Calculated properties

With r²SCAN+rVV10, we obtain for CoO3Rb2 [No. 12] a density ρ of 4.05 g cm⁻³ and an energy of cohesion of 4.02 eV atom⁻¹. Calculations on CsLiTe [Cmce] with r2SCAN yield a density ρ of 3.78 g cm⁻³, an E_compound − E_competing phases of 27 meV/atom and an energy of cohesion of 2.74 eV atom⁻¹. Calculations on ClCr5S2Se5 [No. 8] with r2SCAN yield an atomic volume of 20.0 Å3/atom. Calculations on CuF14Na2V2 [No. 5] with r²SCAN+U+rVV10 yield a formation energy per atom of -2.73 eV atom⁻¹. With r2SCAN, we obtain for GeIrMn2 [No. 123] a density ρ of 11.06 g cm⁻³, an E_compound − E_competing phases of 17 meV/atom, an energy of cohesion of 4.71 eV atom⁻¹ and an electronic DOS g(E_F) of 0.36 per eV per atom. With r²SCAN+U, we obtain for WICl2 [Ama2] a density ρ of 5.57 g cm⁻³. With r2SCAN, we obtain for Dy3Mg2MoS8 [P-43m] (remark: 4f levels left out) a computed smallest direct band-gap energy E_g,dir of 1.77 eV. Calculations on FeMnO3 [No. 5] with r²SCAN+U yield a maximum altermagnetic spin splitting of 0.23 eV, an avg. altermagnetic splitting ΔE_avg of 0.054 eV and an energy of the lowest non-altermagnetic order relative to the lowest altermagnetic order of 27.0 meV per magnetic atom.